Computed values

| compound | space group | system | theory | remark | result |
|---|---|---|---|---|---|
| gas-phase dissociative ionization e⁻ + Hf(OEt)3 → Hf(OEt)2⁺ + OEt + 2 e⁻ | - | - | B2GP-PLYP-D3(BJ)//ωB97X-D3(BJ) | not checked against measurements; a structure keeps a stray imaginary mode | E_th (thermochemical, 0 K) 10.93 eV |
| GaAs | F-43m, No. 216 | shear displacement of 1/6[11-2] across the (111) slip plane, slip between the narrowly spaced planes (glide set), 3% out-of-plane tension, p–V-type work against that constant normal stress counted | PBEsol on r²SCAN geometries | not checked against measurements | unstable SFE with out-of-plane relaxation only 1164 mJ/m²; GSFE at full slip (normal relaxation only) 37.6 mJ/m² |
| amorphous InGaZnO4 quenched at 3 K/ps | - | Ga atom (bonded to 4 O; 3.50 Å from the defect) at an O vacancy (charge +2; the missing O was bonded to 2 In, 1 Ga and 1 Zn; nearest metals In at 2.4 Å, In at 2.5 Å, Zn at 2.5 Å, Ga at 2.9 Å and Ga at 3.4 Å) | HSE06 on r²SCAN geometries | such values missed their lab check; a learned potential made the glass | ⁷¹Ga quadrupolar coupling constant C_Q 17.4 MHz |
| clean Mo(110) surface | - | reaction [C4H9S]* + GaCl3 → Cl* + [C4H9S]GaCl2* at a full inhibitor layer of butanethiol (bound by BuSH → C4H9S* + ½ H2; 5.9 per nm²), 10 Pa gas pressure, 1.54 nm² cell | transition-state theory on optB88-vdW//r²SCAN+rVV10 | not checked against measurements; from a constrained structure, not a true saddle; the top may be a constrained point on the way into the layer; with estimated vibrations | activation energy of the reaction from the adsorbed state, from the local Arrhenius slope at 250 °C 1.83 eV; log10 of the forward rate constant from the adsorbed state (s⁻¹) at 250 °C -5.6; lg(k_rev/s⁻¹), T = 250 °C -7.4; lg of the reactive collision probability at the surface at 250 °C -18.1 |
| dissociation of gaseous CF2ICF2I into two CF2I fragments | - | parent molecule: tetrafluoro-1,2-diiodoethane | r²SCAN-D4//ωB97X-D3(BJ) | not checked against measurements | BDE at 0 K 3.26 eV |
| gas-phase reaction InCl2(NH2) → InCl(NH2) + Cl | - | - | ωB97M-V//PBE0-D3(BJ) | not checked against measurements | bond-breaking enthalpy at 298 K 380.3 kJ/mol; ΔG (298 K, 1 bar) 339 kJ/mol; ΔG (500 K, 1 bar) 310 kJ/mol; ΔG (700 K, 1 bar) 282 kJ/mol |
| amorphous Al2O3 surface bearing 7.2 OH groups per nm² | - | reaction O-H* + MoCl5 → O-MoCl4* + HCl, slab cell with a surface area of 1.11 nm² | optB88-vdW//r²SCAN+rVV10 | not checked against measurements; one patch of a glass that a learned potential made; other bonds change too; the slab has a lower form | ΔE_rxn (separated reactants → adsorbed products) -2.06 eV; energy of the separated products relative to the separated reactants -1.50 eV; product desorption energy 0.56 eV |
| cubic InP | F-43m, No. 216 | H substituting for P, off-centre H configuration, q = +2, n_def = 1 × 10^20 cm^-3, phonon–electron scattering omitted | HSE06 (partly with r²SCAN force constants) + T-matrix and Boltzmann transport | the same calculation in r2SCAN missed its lab check on dopants that give free carriers | lattice thermal conductivity at room temperature with defect scattering from the mass difference only 63.6 W m⁻¹ K⁻¹ |
| rutile TiO2 codoped with 1 Bi_Ti and 1 Ta_Ti per 8 f.u. | - | lowest-energy configuration found, relaxed to zero stress, space group Cm, parent rutile axes with a ≤ b | GGA-PBEsol | not checked against measurements; the cell is polar, so this may be a frozen ferroelectric's response; undoped rutile TiO2 comes out much too soft; includes local shifts around the defects | ionic polarization calculated from formal charges 15.4 μC/cm2 |
| HfZrO4 | Pc | C on O's site next to N on O's site, an ordered alloy, in its lowest form at each charge | DD-r²SCAN | not checked against measurements | (+/0) defect level above the top of the valence band 3.91 eV; pressure coefficient of the (+1/0) charge transition level with respect to the valence band edge -14 meV/GPa; pressure derivative of the (+1/0) level depth below the conduction-band minimum 27 meV/GPa |
| As2Se3 | C2/m, No. 12 | O substituting for Se, Wyckoff position 4i, 3-fold coordinated by As, average bond length 2.64 Å | r²SCAN+rVV10 with HSE06 band edges | a lower state may be missing; this method missed its lab check | maximum stable charge state 0.00 e; lowest stable defect charge state -2 e |
| second intermediate in the aqueous cleavage of the V-O bond of VO(OH)2-OVO(OH)2 (a cluster model of V2O5) by F⁻ | - | 3 further explicit waters, etchant at 1 mol/L, a path on which the metal first binds the new group; at this point: with the bond whole and a new group other than water on the metal | ωB97M-V/SMD//B3LYP-D4 | - | Wiberg bond order between the central V and the leaving O 0.58; partial charge on the central V from IAO population analysis 1.48 e; IAO atomic charge on the departing O atom -0.80 e; bond order (Wiberg) of the new V–F linkage 0.65 |
| 2H-MoTe2 | P63/mmc, No. 194 | Cl substituting for Te | DD-RSH-CAM | this method missed its lab check | (+/0) defect level above the top of the valence band 0.77 eV; (+/0) defect level below the bottom of the conduction band 0.37 eV |
| O interstitial in amorphous In-Ga-Zn-O (In:Ga:Zn = 1:2:1) | - | at a site where it rests at charge 0 as a peroxide ion, with O bonded to In at 2.11 Å, Zn at 2.11 Å, and O bonded to Ga at 1.85 Å, In at 2.32 Å | DD-PBE0 | a learned potential made the glass; not checked against measurements, and a related check on crystals missed; one site in one model | (0/2−) defect level below the bottom of the conduction band 1.82 eV; (0/2−) defect level above the top of the valence band 2.12 eV |
| HCN* → CN* + H* on the Al-terminated RuAl(100) surface | - | - | rev-vdW-DF2 | the saddle has no imaginary mode on a rigid slab | C–H distance in the transition state, breaking bond 2.52 Å; q_Bader(ads) at the TS -2.46 e; E_ZPE(TS) − E_ZPE(IS) -0.16 eV |
| bare (10-10) face of hexagonal wurtzite ZnO | - | reaction Zn* + Hacnac(g) → Zn(acnac)* + H* (on O) (acnac = 4-iminopent-2-en-2-olate) at a top Zn atom (originally bonded to 3 O), A = 1.34 nm² per surface cell | HSE06-D3(BJ)//r²SCAN+rVV10 | not checked against measurements | ΔE_uptake of the ligand -2.12 eV |
| monoclinic HfO2 | P21/c, No. 14 | Si substituting for Hf next to a Hf vacancy defect, charge -3, spin 1/2, about C1 symmetry, nucleus: Hf with 7 O at 2.02 to 2.26 Å, 3.65 Å from the atom with the most spin | PBEsol on HSE06 geometries | the isotropic part lacks core polarization | isotropic hyperfine coupling constant of ¹⁷⁷Hf -2.50 MHz; axial part (A∥ − A_iso)/2 of the ¹⁷⁷Hf hyperfine tensor 0.04 MHz |
| reaction Ti(N(CH3)2)4(g) + 2 SiH3CH3(g) → TiSi2(s) + 4 CH3NCH2(g) + 4 H2(g) + 2 CH4(g) | - | - | optB88-vdW//rev-vdW-DF2 | this method missed its lab check, putting depositions too far uphill | E_elec(products) − E_elec(reactants) 4.56 eV; Gibbs free energy of reaction at 200 °C and 1 bar partial pressure of each gas -0.34 eV; Gibbs free energy of reaction at 300 °C and 1 bar partial pressure of each gas -1.22 eV; Gibbs free energy of reaction at 400 °C and 1 bar partial pressure of each gas -2.11 eV |
| gas-phase abstraction Ru(cymene)(tmm) + H → Ru(cyclo[C(CH(CH2)(CH3))CHCHC(CH3)CHCH])(tmm) + H2 | - | cymene: p-cymene, tmm: trimethylenemethane | transition-state theory with Eckart tunneling on r²SCAN-D4//ωB97X-D3(BJ) | not checked against measurements | log₁₀[k_∞(100 °C)/(cm³ molec⁻¹ s⁻¹)] -12.1; log₁₀[k_∞(200 °C)/(cm³ molec⁻¹ s⁻¹)] -11.9; log₁₀[k_∞(300 °C)/(cm³ molec⁻¹ s⁻¹)] -11.7; log₁₀[k_∞(400 °C)/(cm³ molec⁻¹ s⁻¹)] -11.5 |
| dissociative electron attachment to gas-phase CoOCl2 yielding CoCl2⁻ + O | - | - | B2GP-PLYP-D3(BJ)//ωB97X-D3(BJ) | not checked against measurements; spin-contaminated | E_th (thermochemical, 0 K) -1.66 eV |
| amorphous Ga-Zn oxide (Ga:Zn = 1:1) | - | Ga atom (bonded to 4 O; to 5 O without the defect; 2.45 Å from the defect) at an O vacancy holding one H (charge +1; as H on metal; the missing O was bonded to 2 Ga and 2 Zn; nearest metals Zn at 1.8 Å, Zn at 2.0 Å, Ga at 2.5 Å, Zn at 3.0 Å and Ga at 3.0 Å) | r²SCAN | such values missed their lab check; a learned potential made the glass | ⁷¹Ga quadrupolar coupling constant C_Q -16.8 MHz; η_Q 0.82 |
| amorphous In-Ga-Zn oxide (In:Ga:Zn = 2:1:1) | - | O atom (bonded to 3 In; 3.22 Å from the defect) at an O vacancy (charge +2; the missing O was bonded to 2 In and 1 Zn; nearest metals In at 2.5 Å, In at 2.5 Å, Zn at 2.6 Å, Ga at 2.7 Å and Ga at 3.4 Å) | r²SCAN | not checked against measurements; a learned potential made the glass; without the cell's charged background, about 0.2 eV higher per unit of positive charge; with the core hole its sign may differ | initial-state contribution to the O 1s binding energy shift from the average over O atoms in the defect-free film -0.35 eV; defect-induced initial-state shift in the O 1s binding energy of the same atom 0.17 eV |
| gas-phase reaction e + TaHCl → TaCl + H⁺ + 2e | - | - | PBE0-D3(BJ)//ωB97X-D3(BJ) | not checked against measurements; includes a large, rough spin-orbit shift; a ground state's spin is unsure | E_th (thermochemical, 0 K) 16.65 eV |
| β-phase Si3N4 (0001) surface functionalized with NH2 at 6.0 groups/nm² and NH at 6.0 groups/nm² | - | etch step (*N)SnF3 + HCl(g) → *NH + SnClF3(g) (HCl breaking the last Sn-N back bond; once the site has reacted with 2 HF; Sn in place of the reacting Si atom; the site also has a dative bond to *NH; the site also has a dative bond to *NH2), 1.50 nm² slab model | HSE06-D3(BJ)//r²SCAN+rVV10 with a ωB97M-V cluster correction | not checked against measurements | adsorption energy of the pre-reaction complex (negative if exothermic) -0.50 eV; energy of the separated products relative to the separated reactants 0.87 eV; ΔE_rxn from isolated reactants to adsorbed products (before desorption) -1.14 eV; desorption energy of the gas-phase product 2.01 eV |